We ran GGA-PBEsol on Al substituting for Ge in Zr2TiGeO8 (I-4) (1 in 4) and found that its substitutional energy is -0.99 eV.

When an antimony-on-bismuth substitution (SbBi) in monoclinic BiLa<sub>4</sub>As<sub>2</sub>Se (P2/m) (site fraction 1/4) is calculated with GGA-PBEsol, the substitutional energy is -0.50 eV.

We ran r²SCAN+D3(BJ) on a calcium substitutional (CaAg) (site 2 of 2) in 4H hexagonal elemental silver (site fraction 1/36) (remark: doubtful) and found that its substitutional energy is -0.58 eV.

We ran GGA-PBEsol on a manganese-on-iridium substitution (MnIr) in rhombohedral IrSr<sub>4</sub>O<sub>6</sub> (R-3c) (site fraction 1/4) and found that its substitutional energy is -2.88 eV.

We ran HSE on a lead-on-indium substitution (PbIn) in cubic InAg<sub>7</sub> (Fm-3m) (site fraction 1/4) (remark: doubtful) and found that its substitutional energy is 0.71 eV.

We ran PBEsol+D3(BJ) on a selenium-on-oxygen substitution (SeO) in spinel zinc gallate (site fraction 1/16) (remark: doubtful: it includes the strain energy of another functional's geometry) and found that its substitutional energy is 4.48 eV.

We ran SG4 on Se substituting for C in hexagonal WC (P-6m2) (1 in 18) (remark: doubtful: it includes the strain energy of another functional's geometry) and found that its substitutional energy is 3.20 eV.

When Y substituting for Bi in tetragonal zircon BiVO4 (I41/amd) (1 in 6) is calculated with BLYP (remark: doubtful: it includes the strain energy of another functional's geometry), the substitutional energy is -6.71 eV.

We ran SCAN+rVV10 on Te substituting for Se (next to 2 Mo and 1 Sn) in a sheet of SnMoSe4 (1 in 24) (remark: doubtful: it includes the strain energy of another functional's geometry) and found that its substitutional energy is 0.47 eV.

We ran r²SCAN+D3(BJ) on a boron-on-aluminum substitution (BAl) (site 2 of 4) in trigonal ordered In<sub>0.375</sub>Ga<sub>0.125</sub>Al<sub>0.5</sub>P (P3m1) (site fraction 1/12) and found that its substitutional energy is 2.30 eV.

We ran GGA-PBEsol on a gallium-on-silicon substitution (GaSi) in cubic titanium orthosilicate (F-43m) (site fraction 1/4) and found that its substitutional energy is 5.57 eV.

We ran GGA-PBEsol on a copper-on-iridium substitution (CuIr) in orthorhombic Ir<sub>2</sub>Ti<sub>3</sub>Si<sub>3</sub> (Cmcm) (site fraction 1/12) and found that its substitutional energy is 1.19 eV.

We ran r²SCAN on a lead-on-aluminum substitution (PbAl) in zincblende aluminum arsenide (site fraction 1/27) (remark: doubtful) and found that its substitutional energy is 2.32 eV.

When a strontium-on-yttrium substitution (SrY) in M'-yttrium tantalate (P2/c) (site fraction 1/4) is calculated with N12 (remark: doubtful: it includes the strain energy of another functional's geometry), the substitutional energy is 4.53 eV.

When a rhodium-on-magnesium substitution (RhMg) (site 1 of 2) in trigonal magnesium orthosilicate (P-3m1) (site fraction 1/12) is calculated with DFT-LDA (remark: doubtful: it includes the strain energy of another functional's geometry), the substitutional energy is 6.88 eV.

We ran mBEEF on an iridium-on-rhodium substitution (IrRh) (next to 12 Rh) in tetragonal PdRh<sub>3</sub> (P4/mmm) (site fraction 1/24) (remark: doubtful: it includes the strain energy of another functional's geometry) and found that its substitutional energy is -0.18 eV.

When a palladium-on-bismuth substitution (PdBi) (site 2 of 2) in monoclinic Bi<sub>2</sub>SrO<sub>4</sub> (C2/m) (site fraction 1/8) is calculated with SCAN (remark: doubtful: it includes the strain energy of another functional's geometry), the substitutional energy is 2.27 eV.

When a bromine-on-tellurium substitution (BrTe) in hexagonal Sc<sub>3</sub>As<sub>2</sub>Te (P6<sub>3</sub>/mmc) (site fraction 1/8) is calculated with MS-PBEl (remark: doubtful: it includes the strain energy of another functional's geometry), the substitutional energy is 0.59 eV.

When a germanium-on-indium substitution (GeIn) (10-fold site) in monoclinic In<sub>11</sub>Sr<sub>3</sub> (C2/m) (site fraction 1/22) is calculated with HSE, the substitutional energy is 0.45 eV.

We ran MACE-MPA-0+D3(BJ) (machine-learned potential) on Ga substituting for Sc in ScSCl (Pmmn) (1 in 8) and found that its substitutional energy is 4.02 eV.

When Ga substituting for Pb (site 2 of 2) in Pb3O4 (Pbam) (1 in 12) is calculated with GGA-PBEsol, the substitutional energy is -0.25 eV.

We ran r²SCAN on In substituting for Mg in MgHfNiZn (F-43m) (1 in 8) and found that its substitutional energy is -0.31 eV.

We ran r²SCAN+SOC on a lithium-on-zinc substitution (LiZn) in orthorhombic SnZnMg (Cmc2<sub>1</sub>) (site fraction 1/8) (remark: doubtful: it includes the strain energy of another functional's geometry) and found that its substitutional energy is -0.56 eV.

We ran GGA-PBEsol on a hafnium-on-tungsten substitution (HfW) in hexagonal Rh<sub>3</sub>W (P6<sub>3</sub>/mmc) (site fraction 1/6) and found that its substitutional energy is -1.87 eV.